compound; space group; case; functional; remark; result
delta-Pd2Al3; P-3m1, no. 164; -; WC; -; density of states within about 0.2 eV of the Fermi level 0.237 states/eV per atom
Cu3Au-type Pt3Sn; -; -; LAK; -; "density of states within about 0.2 eV of the Fermi level 0.289 states/eV per atom; mean Fermi velocity 3.031 10⁵ m/s"
Ni2B; I4/mcm, no. 140; [001] axis strained uniaxially by -1.2%; r2SCAN; -; "density of states within about 0.2 eV of the Fermi level 0.592 states/eV per atom; energy relative to the unstrained cell 1.190 meV/atom; uniaxial stress, positive in tension -3.694 GPa"
InAlBi2; Pmmn; -; BEEF-vdW; -; density of states within about 0.2 eV of the Fermi level 0.451 states/eV per atom
HfSnSe2Te2; C2/m, no. 12; under biaxial strain of +2% in the (100) plane, other dimensions fixed; r²SCAN+D3(BJ); doubtful: it relaxed to a cell whose proportions differ from the given one's by over 8%; "density of states within about 0.2 eV of the Fermi level 0.358 states/eV per atom; energy relative to the unstrained cell 7.343 meV/atom; mean in-plane stress, positive in tension 1.859 GPa"
Ba2Ta2Se2OF2; I4/mmm; -; HSE06; -; density of states within about 0.2 eV of the Fermi level 0.249 states/eV per atom
V2Rh3; Immm; at 16 GPa; vdW-DF-cx; -; density of states within about 0.2 eV of the Fermi level 1.014 states/eV per atom
La2PSe; R-3m, no. 166; -; PBEsol; -; "density of states within about 0.2 eV of the Fermi level 0.392 states/eV per atom; mean Fermi velocity 6.092 10⁵ m/s; shear modulus (Hill average) 42.47 GPa; Young's modulus (Hill average) 107.8 GPa; elastic constant C11 133.0 GPa; elastic constant C12 41.31 GPa"
Sn4MgS5; R-3m, no. 166; -; TPSS; -; density of states within about 0.2 eV of the Fermi level 0.035 states/eV per atom
LaNiO3; Imma, no. 74; under +1.5% shear between [010] and [001]; HSE12s; doubtful: the cell may not be fully relaxed; "density of states within about 0.2 eV of the Fermi level 0.112 states/eV per atom; energy relative to the unstrained cell 0.793 meV/atom; shear stress 1.602 GPa"
Y3Ru2In; P4/mmm, no. 123; biaxially strained by +2% in the (110) plane; HSE06; -; "density of states within about 0.2 eV of the Fermi level 0.431 states/eV per atom; energy relative to the unstrained cell 7.212 meV/atom; mean in-plane stress, positive in tension 2.495 GPa"
NaBaAgVSe4; I-4, no. 82; -; r2SCAN; -; "density of states within about 0.2 eV of the Fermi level 0.444 states/eV per atom; spin polarisation near the Fermi level 99.34 %; largest spin moment on one atom 1.231 μB"